Calculated properties

The (10-10) face of FeCo4Pt in P6/mmm, No. 191 (3.5 Å thick film) was studied in HSE06 hybrid DFT (remark: doubtful: the cells may be in different spin or electronic states, so their differences needn't come from the stated change), where its magnetic moment per atom equals 2.00 Bohr magnetons per atom.
The (010) face of TiVO4 in Pmc2_1, No. 26 (8.7 Å thick film) was studied in DFT (PBEsol), where its magnetic moment per atom equals 0.17 Bohr magnetons per atom.